DFT results

* tetragonal Ga<sub>2</sub>AsBi [P-4m2], neutral V<sub>As</sub> defect, periodic cell with 32 atoms: PBE average outward relaxation of the first-neighbor shell around the defect -0.620 Å, largest host-atom relaxation distance 0.702 Å
* rhombohedral Ti<sub>2</sub>CN [R-3m], neutral V<sub>C</sub> defect, periodic cell with 28 atoms: r2SCAN average outward relaxation of the first-neighbor shell around the defect 0.110 Å, largest host-atom relaxation distance 0.114 Å
* cubic Ba<sub>2</sub>TiPbO<sub>6</sub> [Fm-3m], neutral V<sub>Ba</sub> defect, periodic cell with 30 atoms: PBEsol average outward relaxation of the first-neighbor shell around the defect 0.073 Å, largest host-atom relaxation distance 0.111 Å
* tetragonal IrPtAl<sub>2</sub> [P4/mmm], neutral V<sub>Al</sub> defect, periodic cell with 32 atoms: PBE average outward relaxation of the first-neighbor shell around the defect -0.017 Å, largest host-atom relaxation distance 0.134 Å
* LaY [R3m], neutral La vacancy (site 1 of 3), 24-atom cell: r2SCAN average outward relaxation of the first-neighbor shell around the defect -0.016 Å, largest host-atom relaxation distance 0.070 Å
* AlCu [R-3m], neutral Cu-on-Al antisite, 32-atom cell: PBE average outward relaxation of the first-neighbor shell around the defect -0.021 Å, largest host-atom relaxation distance 0.056 Å
* TlBiSe2 [R-3m], neutral Bi-on-Tl antisite, under +1.2% of biaxial strain in the (0001) plane (on the ordered crystal's own axes), 28-atom cell: PBEsol average outward relaxation of the first-neighbor shell around the defect -0.176 Å, largest host-atom relaxation distance 0.188 Å
* InGa3TeSe3 [P1], neutral Se vacancy (site 6 of 6), 32-atom cell: PBE+D3(BJ) average outward relaxation of the first-neighbor shell around the defect -0.289 Å, largest host-atom relaxation distance 0.314 Å
* rhombohedral SnZnSe<sub>2</sub> [R3m], neutral Zn<sub>Sn</sub> defect, periodic cell with 28 atoms: PBE+D3(BJ) average outward relaxation of the first-neighbor shell around the defect 0.077 Å, largest host-atom relaxation distance 0.158 Å
* CdZnSn2O6 [R3], neutral Cd vacancy, 40-atom cell: PBE average outward relaxation of the first-neighbor shell around the defect 0.062 Å, largest host-atom relaxation distance 0.212 Å
* hexagonal TaNbC<sub>2</sub> [P-6m2], neutral Ta<sub>Nb</sub> defect, periodic cell with 32 atoms: PBEsol average outward relaxation of the first-neighbor shell around the defect -0.010 Å, largest host-atom relaxation distance 0.012 Å
* rhombohedral AlBSb<sub>2</sub> [R3m], neutral V<sub>B</sub> defect, periodic cell with 28 atoms: r2SCAN average outward relaxation of the first-neighbor shell around the defect -0.193 Å, largest host-atom relaxation distance 1.583 Å
* monoclinic Sc<sub>2</sub>In<sub>2</sub>AlN<sub>5</sub> [C2/m], neutral Al<sub>In</sub> defect, periodic cell with 30 atoms: r2SCAN average outward relaxation of the first-neighbor shell around the defect -0.084 Å, largest host-atom relaxation distance 0.244 Å
* tetragonal HfTi<sub>3</sub>O<sub>8</sub> [P-4m2], neutral V<sub>Ti</sub> defect (site 2 of 2), periodic cell with 48 atoms: PBE average outward relaxation of the first-neighbor shell around the defect 0.233 Å, largest host-atom relaxation distance 0.539 Å
* orthorhombic WMo<sub>3</sub>Se<sub>8</sub> [Pmm2], neutral Se<sub>Mo</sub> defect (site 2 of 3), periodic cell with 24 atoms: PBE+D3(BJ) average outward relaxation of the first-neighbor shell around the defect 0.094 Å, largest host-atom relaxation distance 0.164 Å
* hexagonal SrCu<sub>5</sub> [P6/mmm], neutral V<sub>Sr</sub> defect, biaxial ε<sub>∥</sub> = +3% on (0001), 36 atoms/cell: PBE average outward relaxation of the first-neighbor shell around the defect -0.016 Å, largest host-atom relaxation distance 0.285 Å